| Formula | System | Method | Remark | Result |
|---|---|---|---|---|
| aqueous cleavage of the Si-C bond of Si(OH)F2-CH2SiH3 (a cluster model of SiC or SiCO) by water (helped by NH3) | explicit solvation by 3 further H2O, 1 mol dm⁻³ etchant, by an associative mechanism | ωB97M-V/SMD//B3LYP-D4 | this method missed its lab check; the change with temperature is unreliable | largest free energy barrier at 80 °C measured from the reactants or any preceding minimum 141.7 kJ/mol; log₁₀(k_TST/s⁻¹) per bond (80 °C, [etchant] = 1 M) -8.1 |
| neutral aqueous hydrolysis of Zr(OH)3–OZr(OH)3 (a cluster mimicking ZrO2) at the Zr–O bond | +6 explicit H2O, pure H2O, hydrolysis | ωB97M-V/SMD//B3LYP-D4 | this method missed its lab check; the change with temperature is unreliable; the metal has fewer neighbors than in many solids, so may react far more easily than its film; the metal may hold too few waters; ωB97M-V's barriers on metals are below measured ones; forms with a further bridge, which can be much lower, were left out | largest free energy barrier at 80 °C measured from the reactants or any preceding minimum 47.6 kJ/mol; log10 of the per-bond transition state theory rate in s⁻¹ at 80 °C in pure H2O 5.8; largest free energy barrier at 160 °C measured from the reactants or any preceding minimum 49.7 kJ/mol; log10 of the per-bond transition state theory rate in s⁻¹ at 160 °C in pure H2O 7.0 |
| the aqueous cleavage of the Si-O bond of SiF3-OSiH3 (a cluster model of SiO2) by F⁻ | 4 further explicit waters, etchant at 1 mol/L, associative path | ωB97M-V/SMD//B3LYP-D4 | this method missed its lab check; the change with temperature is unreliable | largest free energy barrier at 80 °C measured from the reactants or any preceding minimum 35.7 kJ/mol; log₁₀(k_TST/s⁻¹) per bond (80 °C, [etchant] = 1 M) 7.6 |
| aqueous AlCl2(H2O)-OAl(OH)2(H2O) + HCl reaction (Al–O cleavage, Al2O3 cluster model) | extra explicit H2O: 3, etchant: 1 mol/L, preassociated, pathway: metal binds incoming ligand first | ωB97M-V/SMD//B3LYP-D4 | this method missed its lab check; the change with temperature is unreliable; the metal has fewer neighbors than in many solids, so may react far more easily than its film; the metal may hold too few waters; ωB97M-V's barriers on metals are below measured ones; forms with a further bridge, which can be much lower, were left out | largest free energy barrier at 80 °C measured from the reactants or any preceding minimum 61.0 kJ/mol; log10 of the Eyring rate constant per bond (s⁻¹) at 80 °C and 1 M preassociated etchant 3.9 |
| the aqueous cleavage of the Zn-Se bond of Zn(OH)(H2O)2-SeH (a cluster model of ZnSe) by H3PO4 | 3 further explicit waters, etchant at 1 mol/L, a path on which the metal first binds the new group | ωB97M-V/SMD//B3LYP-D4 | this method missed its lab check; the change with temperature is unreliable; the metal has fewer neighbors than in many solids, so may react far more easily than its film; the metal may hold too few waters; ωB97M-V's barriers on metals are below measured ones | largest free energy barrier at 80 °C measured from the reactants or any preceding minimum 46.8 kJ/mol; log₁₀(k_TST/s⁻¹) per bond (80 °C, [etchant] = 1 M) 5.9; largest free energy barrier at 160 °C measured from the reactants or any preceding minimum 46.3 kJ/mol; log₁₀(k_TST/s⁻¹) per bond (160 °C, [etchant] = 1 M) 7.4 |
| oxidation by aqueous HO2⁻ of the Si–H bond in silicon modeled as a SiH(SiH3)2–H cluster | 4 more waters included explicitly, 1 mol dm⁻³ etchant, oxidation proceeds stepwise | ωB97M-V/SMD//B3LYP-D4 | this method missed its lab check; the change with temperature is unreliable | largest free energy barrier at 80 °C measured from the reactants or any preceding minimum 92.2 kJ/mol; log₁₀(k_TST/s⁻¹) per bond (80 °C, [etchant] = 1 M) -0.8 |
| H3PO4 attack with Si–N bond breaking at the SiF2-NH site of a SiF2NH(SiH2NH)3 ring cluster representing silicon nitride in aqueous medium | explicit solvation by 3 further H2O, 1 mol dm⁻³ etchant, by an associative mechanism | ωB97M-V/SMD//B3LYP-D4 | this method missed its lab check; the change with temperature is unreliable; ωB97M-V's Si-N barriers are far below those from measured etch rates | largest free energy barrier at 80 °C measured from the reactants or any preceding minimum 61.1 kJ/mol; log₁₀(k_TST/s⁻¹) per bond (80 °C, [etchant] = 1 M) 3.8; largest free energy barrier at 160 °C measured from the reactants or any preceding minimum 78.3 kJ/mol; log₁₀(k_TST/s⁻¹) per bond (160 °C, [etchant] = 1 M) 3.5 |
| water-induced Si–Si bond scission in the SiH2(SiH3)-SiH3 cluster model of silicon in aqueous solution | direct pathway with no adduct intermediate, in pure water, 6 extra water molecules treated explicitly | ωB97M-V/SMD//B3LYP-D4 | this method missed its lab check; the change with temperature is unreliable | largest free energy barrier at 80 °C measured from the reactants or any preceding minimum 127.8 kJ/mol; log10 of the per-bond transition state theory rate in s⁻¹ at 80 °C in pure H2O -6.0; largest free energy barrier at 160 °C measured from the reactants or any preceding minimum 140.1 kJ/mol; log10 of the per-bond transition state theory rate in s⁻¹ at 160 °C in pure H2O -3.9 |